## MoReS4 [P-3m1], at 1 GPa
PBE+D3(BJ) results
D(E) averaged from about 0.4 eV below to about 0.4 eV above EF: 0.441 states/eV per atom

## rhombohedral Li4MnCo3O8 [No. 166], (0001) plane strained biaxially by -2%
PBEsol results
remark: doubtful
D(E) averaged from about 0.4 eV below to about 0.4 eV above EF: 0.295 states/eV per atom

## orthorhombic Ru3RhCo2Al6 [No. 65], +1.6% (001) biaxial strain, out-of-plane dimension fixed
r2SCAN results
D(E) averaged from about 0.4 eV below to about 0.4 eV above EF: 0.535 states/eV per atom
elastic strain energy: 9.599 meV/atom
average in-plane stress (tensile positive): 7.531 GPa

## CdS [P-6m2]
TPSS results
D(E) averaged from about 0.4 eV below to about 0.4 eV above EF: 0.140 states/eV per atom

## trigonal Hf3Ti3Al6C10 [No. 164]
AM05 results
D(E) averaged from about 0.4 eV below to about 0.4 eV above EF: 0.119 states/eV per atom

## hexagonal FeSb [No. 194]
PBEsol results
remark: doubtful
D(E) averaged from about 0.4 eV below to about 0.4 eV above EF: 1.293 states/eV per atom

## tetragonal HfZr3Se8 [No. 123]
PBE results
remark: doubtful
D(E) averaged from about 0.4 eV below to about 0.4 eV above EF: 0.416 states/eV per atom

## WMo7N8 [P2/m]
PBE results
D(E) averaged from about 0.4 eV below to about 0.4 eV above EF: 0.480 states/eV per atom

## monoclinic Si2CGe [No. 8], (010) plane strained biaxially by +2.4%
GFN1-xTB (tight binding) results
D(E) averaged from about 0.4 eV below to about 0.4 eV above EF: 0.204 states/eV per atom

## orthorhombic HfWV2O8 [No. 65], AFM, alternating (110) planes
PBE results
D(E) averaged from about 0.4 eV below to about 0.4 eV above EF: 0.532 states/eV per atom
maximum site-projected spin moment: 1.565 μB
energy relative to the solution obtained from ferromagnetic initial spins: 21.22 meV per V atom

## monoclinic Hf3VS8 [No. 10], [010] axis strained uniaxially by +1%
PBE+D3(BJ) results
D(E) averaged from about 0.4 eV below to about 0.4 eV above EF: 0.296 states/eV per atom
spin polarisation near the Fermi level: 77.99 %
maximum site-projected spin moment: 1.071 μB
elastic strain energy: 0.854 meV/atom
applied uniaxial stress (σ > 0 for tension): 1.266 GPa

## PtNiSi2 [Pmc21]
SCAN results
remark: doubtful: the average over energy may be far from the value at the Fermi level itself, and can even change the other way
D(E) averaged from about 0.4 eV below to about 0.4 eV above EF: 0.276 states/eV per atom

## monoclinic V2TaNbO8 [No. 12], (100) plane strained biaxially by +1.5%
LDA results
D(E) averaged from about 0.4 eV below to about 0.4 eV above EF: 0.583 states/eV per atom
spin polarisation near the Fermi level: 71.22 %
maximum site-projected spin moment: 1.494 μB
elastic strain energy: 3.533 meV/atom
average in-plane stress (tensile positive): 3.714 GPa

## monoclinic WVO4 [No. 14]
LAK results
D(E) averaged from about 0.4 eV below to about 0.4 eV above EF: 0.210 states/eV per atom
spin polarisation near the Fermi level: 84.60 %
maximum site-projected spin moment: 1.998 μB

## orthorhombic Hf3Co2Si3 [No. 63]
PBE results
D(E) averaged from about 0.4 eV below to about 0.4 eV above EF: 0.711 states/eV per atom

## tetragonal FePt2Ni9 [No. 123], [001] axis strained uniaxially by -1%
PBEsol results
D(E) averaged from about 0.4 eV below to about 0.4 eV above EF: 1.295 states/eV per atom
spin polarisation near the Fermi level: -54.98 %
maximum site-projected spin moment: 2.846 μB

## hexagonal Nb2S3Se [No. 187], P3m1 atomic arrangement with 15% mixed pairs
LDA results
remark: doubtful
D(E) averaged from about 0.4 eV below to about 0.4 eV above EF: 0.696 states/eV per atom

## FeSe [Cmme], +1.5% biaxial strain in the (001) plane
r2SCAN results
D(E) averaged from about 0.4 eV below to about 0.4 eV above EF: 0.305 states/eV per atom
maximum site-projected spin moment: 2.751 μB

## orthorhombic HfWTi2O8 [No. 44], [010] axis strained uniaxially by -1.6%
PBEsol results
remark: doubtful: the average over energy may be far from the value at the Fermi level itself, and can even change the other way
D(E) averaged from about 0.4 eV below to about 0.4 eV above EF: 0.472 states/eV per atom
spin polarisation near the Fermi level: 30.32 %

## tetragonal Co2Ir [No. 139], at 10 GPa
PW91 results
D(E) averaged from about 0.4 eV below to about 0.4 eV above EF: 1.404 states/eV per atom
maximum site-projected spin moment: 1.387 μB

## Ir2AgCuAl12 [P3m1], at 15 GPa
PBEsol results
D(E) averaged from about 0.4 eV below to about 0.4 eV above EF: 0.342 states/eV per atom

## hexagonal Nb3Ti2Si3 [No. 193]
LDA results
D(E) averaged from about 0.4 eV below to about 0.4 eV above EF: 0.895 states/eV per atom

## orthorhombic Ru2P [No. 62]
AM05 results
D(E) averaged from about 0.4 eV below to about 0.4 eV above EF: 0.899 states/eV per atom

## hexagonal Ta3V7Ge6 [No. 189]
optB86b-vdW results
D(E) averaged from about 0.4 eV below to about 0.4 eV above EF: 0.722 states/eV per atom